Computed values

* W2N [P-31m], +1% biaxial strain in the (0001) plane: PBE calculated energy gap 0.0 eV
* ordered Ti0.5Hf0.5 [Pmm2, #25], with the lattice vectors of TiNb: BLYP calculated energy gap 0.0 eV
* HfZrMo2N4 [Pmm2, #25]: PW91 calculated energy gap 0.0 eV
* Cu2ScAlO4 [P2/m, #10]: r2SCAN calculated energy gap 2.3 eV
* Si5C3Ge2 [R3m, #160], under biaxial strain of +0.5% in the (0001) plane: PBEsol calculated energy gap 0.0 eV
* Zn2Ge2AsP3 [C2, #5], P = 3 GPa: HSE06@PBE calculated energy gap 1.8 eV
* Si2GeN4 [P1, #1], +1% uniaxial deformation along [010], cell otherwise fixed: PBEsol calculated energy gap 3.6 eV
* ZrTiSi2O8 [P321, #150], ordered P321 structure with 0% unlike-atom pairs: PBE0 calculated energy gap 6.2 eV
* Ba2LaTaO6 [C2/m, #12], under biaxial strain of -2% in the (001) plane: HSE06@PBE calculated energy gap 5.3 eV
* ordered W0.5Mo0.5N [P63/mmc, #194], +1.5% uniaxial deformation along [0001], cell otherwise fixed: PBE calculated energy gap 0.0 eV
* TaNbW2S8 [Pmm2, #25], under biaxial strain of +3% in the (010) plane: LDA calculated energy gap 0.0 eV
* β-quartz germania: HSE06 calculated energy gap 4.9 eV; vs experiment: GeO2 (rutile, P42/mnm): band gap = 4.68 eV